Calculated properties

acetylacetonate release SiI2OC(CH3)(CHC(CH3)(O))* → acac* + SiI2* on mixed Co/Si-terminated CoSi(100) (acac: acetylacetonate) was studied in harmonic transition-state theory on optB88-vdW//rev-vdW-DF2 (remark: the same calculation in rev-vdW-DF2 missed its lab check on barriers; the barrier may be too low, as DFT didn't follow the whole path), where its log10 of the site-normalized backward rate constant in s⁻¹ at unit coverages, 300 °C equals 6.2.